Cu2Te (C2/c) by PET-OMAD-S (machine-learned potential) → energy relative to the Fm-3m structure 70.75 meV/atom
ZrS2 (Pa-3) by r²SCAN (remark: doubtful: it includes the strain energy of another functional's geometry) → energy relative to the Fm-3m structure -31.55 meV/atom
Pb2ZrNbO6 (P4mm) by revPBE (remark: doubtful: it includes the strain energy of another functional's geometry) → energy relative to the Fm-3m structure -3.75 meV/atom
Ba2BiTaO6 (C2/m) by GGA-PBEsol → energy relative to the Fm-3m structure -25.01 meV/atom
tetragonal K2SnBr6 by PW91 (remark: doubtful: it includes the strain energy of another functional's geometry) → energy relative to the Fm-3m structure -9.45 meV/atom